- La16O48ReTi11 [R-3, No. 148]: r2SCAN+U energy of formation -3.61 eV/atom
- Bi3HfPbPt4Y3 [P-4m2, No. 115]: r2SCAN meta-GGA energy of formation -1.06 eV/atom
- InNiPd6 [Fm-3m, No. 225]: r2SCAN meta-GGA energy of formation -0.20 eV/atom
- Cu2VW [P4/nmm, No. 129]: r2SCAN meta-GGA energy of formation -0.01 eV/atom
- BiInSe5W [P1, No. 1]: r2SCAN+rVV10 energy of formation -0.49 eV/atom
- As2SnV [P-1, No. 2]: r2SCAN+rVV10 energy of formation -0.32 eV/atom
- Ag2FeMg [I4/mmm, No. 139]: r2SCAN meta-GGA energy of formation 0.09 eV/atom
- ZnGa2GeN4 [Pc]: r2SCAN meta-GGA energy of formation -0.49 eV/atom
- MnGa3As4 [P-43m]: r2SCAN meta-GGA energy of formation -0.35 eV/atom
- FeGeS2 [C222]: r2SCAN+rVV10 energy of formation -0.40 eV/atom
- Ti2TaVN6 [P4mm]: r2SCAN meta-GGA energy of formation -1.07 eV/atom
- CuInTe4Zr [Pm, No. 6]: r2SCAN+rVV10 energy of formation -0.51 eV/atom